Simulation summary

Crystal  Space group  Case  Method  Remark  Lowest optical phonon frequency at Γ (imaginary shown as negative) [1/cm]
D019 GaTi3  -  -  GGA-PBEsol  -  133.4
wurtzite GaAs  P63mc  -  GGA-PBE  -  54.91
InBNSb  P3m1  (0001) in-plane biaxial strain of +1.2%  r2SCAN meta-GGA  -  65.82
Al3PAsSb  Cm  -  PET-MAD-S 1.6+D3(BJ) (machine-learned potential)  -  79.90
Pb2BiTaO6  P4/mmm  -  MACE-MPA-0 (machine-learned potential)  -  -248.4
PdCoPt  Imm2  -  PET-OMat-S (machine-learned potential)  -  113.5
D022 Al3Ti  -  uniaxial strain ε = -1.6% along [110]  GGA-PBE  -  196.9
Cd4CaSrAs4  C2/m  -  GGA-PBEsol  -  47.08
ZrGeO4  Cmmm  -  SevenNet-0 (machine-learned potential)  -  134.8
Zr2LaNaO6  P4/mmm  -  SevenNet-l3i5 (machine-learned potential)  -  -113.7
AlCuCoTi  Pmmm  -  revPBE  -  93.18
hexagonal BN  -  (0001) plane strained biaxially by -2.25%, remaining dimensions unchanged  rev-vdW-DF2  -  37.82
HfSrO2F2  R3m  -  SevenNet-l3i5 (machine-learned potential)  -  91.32
FeSe  P4/nmm  +3% uniaxial strain along [110]  rev-vdW-DF2  doubtful  141.1
Al2CoRu  Fm-3m  uniaxial strain ε = -1.6% along [111]  PET-OMat-S (machine-learned potential)  -  209.8
MoTiPb2O6  P4/mmm  -  CHGNet 0.3.0 (machine-learned potential)  -  -127.1
CSi9  I-4m2  -  MACE-MPA-0 (machine-learned potential)  -  109.4
Al2Rh  P4/mmm  +4.5% shear strain between [100] and [001]  GGA-PBE  -  167.9
CoCrSr2O6  P4/mmm  -  PET-OMat-S (machine-learned potential)  -  107.4
AlGaAsSb  P3m1  -  GGA-PBE  -  51.50
TiB2  P6/mmm  on the lattice of HfB2  PET-OMat-S (machine-learned potential)  -  359.1
GaNbCGe  P3m1  -  MACE-MPA-0 (machine-learned potential)  -  29.51
ReMoS4  -  nanosheet  PET-OMAD-S (machine-learned potential)  -  106.9
Si2CGe  I-42d  +1% biaxial strain in the (001) plane  GGA-PBEsol  -  146.4
Hf5NbN6  P2/m  -  PET-OMat-S (machine-learned potential)  -  91.79
Cu2O  Pn-3m  uniaxial strain ε = -1.5% along [111]  GGA-PBE  -  68.28
LiHV2O6  R3  -  PET-MAD-S 1.6 (machine-learned potential)  -  -1504
Ru2LaKO6  Amm2  (001) in-plane biaxial strain of +3%  GGA-PBEsol  -  100.1
trigonal BaSi2  -  -  PW91  -  138.1
GeC3O8  C2  -  SevenNet-l3i5+D3(BJ) (machine-learned potential)  -  114.5
HfVCN  R3m  -  MACE-MPA-0 (machine-learned potential)  -  105.5
TaAgCo2  P4/mmm  -  GGA-PBEsol  -  102.8